Simulation summary

(CH3)2NNH2 adsorbed on Mo(110) / detailed balance with unit sticking on r2SCAN+rVV10//rev-vdW-DF2 (remark: the same calculation in rev-vdW-DF2 missed its lab check on binding energies) / log10 of the desorption rate constant in s⁻¹ (200 °C) -2.2 / log10 of the desorption rate constant in s⁻¹ (300 °C) 1.3 / log10 of the desorption rate constant in s⁻¹ (400 °C) 3.7
Al(C2H5)2(CH3O) adsorbed on Al-terminated Al3Ta(110) / detailed balance with unit sticking on r2SCAN+rVV10//rev-vdW-DF2 (remark: the same calculation in rev-vdW-DF2 missed its lab check on binding energies; some starts fell apart, so it may be short-lived) / log10 of the desorption rate constant in s⁻¹ (200 °C) -5.6 / log10 of the desorption rate constant in s⁻¹ (300 °C) -1.3 / log10 of the desorption rate constant in s⁻¹ (400 °C) 1.6
(CH₃)₃CNH₂ adsorbate on an ε-TaN(101̄1) slab with N termination / detailed balance with unit sticking on r2SCAN+rVV10//rev-vdW-DF2 (remark: the same calculation in rev-vdW-DF2 missed its lab check on binding energies) / log10 of the desorption rate constant in s⁻¹ (200 °C) -4.7 / log10 of the desorption rate constant in s⁻¹ (300 °C) -0.9 / log10 of the desorption rate constant in s⁻¹ (400 °C) 1.7
BH₃_ads on ruthenium (0001) / detailed balance with unit sticking on optB88-vdW//rev-vdW-DF2 (remark: the same calculation in rev-vdW-DF2 missed its lab check on binding energies) / log10 of the desorption rate constant in s⁻¹ (200 °C) -12.5 / log10 of the desorption rate constant in s⁻¹ (300 °C) -7.4 / log10 of the desorption rate constant in s⁻¹ (400 °C) -3.8
adsorbed SiCl₄ on Si-terminated NiSi₂(111) / detailed balance with unit sticking on rev-vdW-DF2 (remark: this method missed its lab check on binding energies) / log10 of the desorption rate constant in s⁻¹ (200 °C) 12.0 / log10 of the desorption rate constant in s⁻¹ (300 °C) 12.6 / log10 of the desorption rate constant in s⁻¹ (400 °C) 12.9
CH3Cl adsorbed on Si-terminated PtSi(011) (axes b < a < c) / detailed balance with unit sticking on rev-vdW-DF2 (remark: this method missed its lab check on binding energies) / log10 of the desorption rate constant in s⁻¹ (200 °C) 11.6 / log10 of the desorption rate constant in s⁻¹ (300 °C) 12.0 / log10 of the desorption rate constant in s⁻¹ (400 °C) 12.3
Si-terminated NbSi₂(101̄2) with an adsorbed Br atom / detailed balance with unit sticking on RPBE//rev-vdW-DF2 (remark: the same calculation in rev-vdW-DF2 missed its lab check on binding energies) / log10 of the desorption rate constant in s⁻¹ (200 °C) -14.5 / log10 of the desorption rate constant in s⁻¹ (300 °C) -9.5 / log10 of the desorption rate constant in s⁻¹ (400 °C) -6.0
CH₃CH₂CH₃ adsorbed on the NiSi (010) facet terminated by nickel and silicon (b axis shortest, c axis longest) / detailed balance with unit sticking on optB88-vdW//rev-vdW-DF2 (remark: the same calculation in rev-vdW-DF2 missed its lab check on binding energies) / log10 of the desorption rate constant in s⁻¹ (200 °C) 11.3 / log10 of the desorption rate constant in s⁻¹ (300 °C) 11.9 / log10 of the desorption rate constant in s⁻¹ (400 °C) 12.3
adsorbed SiI₃OCH₃ on Si-terminated TaSi₂(101̄2) / detailed balance with unit sticking on optB88-vdW//rev-vdW-DF2 (remark: the same calculation in rev-vdW-DF2 missed its lab check on binding energies) / log10 of the desorption rate constant in s⁻¹ (200 °C) 10.5 / log10 of the desorption rate constant in s⁻¹ (300 °C) 11.8 / log10 of the desorption rate constant in s⁻¹ (400 °C) 12.6
CH₃CH₂CH₂CH₃_ads on iridium (111) / detailed balance with unit sticking on r2SCAN+rVV10//rev-vdW-DF2 (remark: the same calculation in rev-vdW-DF2 missed its lab check on binding energies) / log10 of the desorption rate constant in s⁻¹ (200 °C) 8.5 / log10 of the desorption rate constant in s⁻¹ (300 °C) 9.7 / log10 of the desorption rate constant in s⁻¹ (400 °C) 10.6
cyclo[CH2CH2CH2CH2CH2] adsorbed on Si-terminated C49-TiSi2(021) (axes a < c < b) / detailed balance with unit sticking on r2SCAN+rVV10//rev-vdW-DF2 (remark: the same calculation in rev-vdW-DF2 missed its lab check on binding energies) / log10 of the desorption rate constant in s⁻¹ (200 °C) 12.0 / log10 of the desorption rate constant in s⁻¹ (300 °C) 12.5 / log10 of the desorption rate constant in s⁻¹ (400 °C) 12.9
Rh(C2H4)2Cp adsorbed on Si-terminated MnP-type RhSi(011) (axes b < a < c) / detailed balance with unit sticking on rev-vdW-DF2 (remark: this method missed its lab check on binding energies) / log10 of the desorption rate constant in s⁻¹ (200 °C) 8.6 / log10 of the desorption rate constant in s⁻¹ (300 °C) 10.2 / log10 of the desorption rate constant in s⁻¹ (400 °C) 11.3